First-principles data

diniobium nitride (No. 162), vacancy-assisted Cd migration, on Nb's site, paired with a vacancy of Nb by optB86b-vdW on r2SCAN geometries (remark: the same calculation in r2SCAN missed its lab check) -> activation energy of diffusion at a fixed vacancy concentration 2.97 eV
zinc-blende gallium arsenide (No. 216), Na replacing Ga (Na(Ga)), net spin 1 μB at charge -1 and 0 μB at charge -2 by DFT-r2SCAN (remark: other motions may carry the capture; from an extrapolated curve; such barriers missed their lab check, and real ones can be far lower) -> Marcus capture barrier (electron capture at charge -1) 0.29 eV
Si(110), with one H on each top Si atom, then modified (H replaced by F: 4.8 per nm²), recoil ejection of F from the surface, kick along the outward normal to the F atom, which has 1 F-Si bond to the surface and lies 0.01 Å below the highest atom, 1.25 nm² cell at 0 K, one trajectory after a recoil of 7.096 eV by r2SCAN molecular dynamics -> force pulling the F back (at 6.57 fs) 3.64 eV/Å, force pulling the F back (at 14.18 fs) 3.10 eV/Å, force pulling the F back (at 23.05 fs) 2.43 eV/Å, force pulling the F back (at 33.55 fs) 1.44 eV/Å, force pulling the F back (at 47.05 fs) 0.80 eV/Å, force pulling the F back (at 63.55 fs) 0.39 eV/Å
fluorinated α-Al2O3(1-102) slab with a terminal F density of 8.2 nm⁻² and a bridging F density of 8.2 nm⁻², etch step *AlF + HF(g) → *AlF-F + H (on 1 O), where F is shared with Al and Al (HF splitting its H-F bond), at a site with one Al that starts bonded to O at 1.83, O at 1.85, O at 1.88, O at 1.94, O at 2.00 and F at 1.93 Å, 1.22 nm² cell by HSE06-D3(BJ)//r2SCAN+rVV10 (remark: not checked against measurements; other bonds change too; the surface is metastable, as it has a lower form) -> reaction energy (from the separated reactants to the product) 0.60 eV
gas-phase dissociative electron attachment e⁻ + VEt3(OH) → VEt2(OH) + C2H5⁻ by B2GP-PLYP-D3(BJ)//ωB97X-D3(BJ) (remark: not checked against measurements) -> thermochemical threshold energy at 0 K 2.48 eV
dissociation of adsorbed Si2H6 into adsorbed SiH3SiH2 and adsorbed H on the Si-terminated (011) surface of PtSi (b < a < c setting) precovered with 5.1 F per nm², 1.58 nm² cell by harmonic transition-state theory on r2SCAN+rVV10//rev-vdW-DF2 (remark: the same calculation in rev-vdW-DF2 missed its lab check on clean surfaces' barriers; it may split as it lands) -> log10 of the forward rate constant in s⁻¹ (200 °C) 8.5, log10 of the forward rate constant in s⁻¹ (300 °C) 9.2, log10 of the forward rate constant in s⁻¹ (400 °C) 9.7
AlH(CH3)Cl* → AlH(CH3)* + Cl* on Al/Cu-terminated η2-CuAl(001) (axes b < c < a) by r2SCAN+rVV10//rev-vdW-DF2 (remark: the same calculation in rev-vdW-DF2 missed its lab check) -> activation barrier from the adsorbed reactant 0.61 eV, energy of the transition state relative to the gas-phase reactant -1.66 eV
Ge grain-boundary diffusion in fcc Ir along the Σ5 (210)[001] symmetric tilt boundary by DFT-PBEsol (remark: the same calculation in r2SCAN missed its lab check) -> energy of the substitutional Ge above the most stable state of Ge there 0.00 eV, energy of the pair of substitutional Ge and a vacancy on Ir sites above the most stable state of Ge there 1.31 eV, energy of the Ge interstitial or interstitialcy above the most stable state of Ge there 1.11 eV